When In0.4375Al0.5625As/GaP0.375Sb0.625 on AlAs0.625Sb0.375(001) is calculated with HSE06 + spin-orbit coupling, the conduction band offset of GaP0.375Sb0.625 with respect to In0.4375Al0.5625As is 0.169 eV, the valence band offset of In0.4375Al0.5625As with respect to GaP0.375Sb0.625 is -0.713 eV, the calculated E_g(In0.4375Al0.5625As) is 1.584 eV and the calculated E_g(GaP0.375Sb0.625) is 1.039 eV.

When P63/mmc Co(0001) on F-43m AlSb(110) is calculated with r2SCAN+rVV10 (remark: this method failed a lab check: work of separation), the ideal work of separation is 2.04 J/m2.